First-principles data

- Pt2FeMn (space group #123), keeping the MnFeNi2 lattice: SCAN near-Fermi-level density of states (DOS, window half-width ≈ 0.2 eV) 0.607 states/eV per atom, average vF 5.022 10⁵ m/s, spin polarization around the Fermi energy 0.20 %, maximum local spin moment 3.582 μB
- Sn2Cu3Au3 (space group #38), +4.5% shear deformation between [010] and [100]: DFT (PBE) near-Fermi-level density of states (DOS, window half-width ≈ 0.2 eV) 0.275 states/eV per atom